Computed values

We ran r2SCAN+rVV10 on ZnBeTe2 (space group Pna2_1) and found that its D_calc is 5.43 g/cm^3, its E_compound − E_competing phases is 10 meV per atom and its cohesion energy is 3.12 eV per atom. When ZrTaNi6 (space group P-6m2) is calculated with DFT-r2SCAN, the D_calc is 10.48 g/cm^3, the E_compound − E_competing phases is 11 meV per atom, the cohesion energy is 5.58 eV per atom and the density of states at the Fermi level is 0.41 per eV per atom. We ran DFT-r2SCAN on TlCu3Se3 (space group R-3) and found that its D_calc is 6.65 g/cm^3, its E_compound − E_competing phases is 29 meV per atom, its cohesion energy is 3.31 eV per atom and its density of states at the Fermi level is 0.78 per eV per atom. We ran r2SCAN+rVV10 on CuGe2P3 (space group Cc) and found that its D_calc is 4.41 g/cm^3, its E_compound − E_competing phases is -36 meV per atom and its cohesion energy is 3.95 eV per atom. Measurements on CuGe2P3 (phase not stated) find a density of 4.318 g/cm³.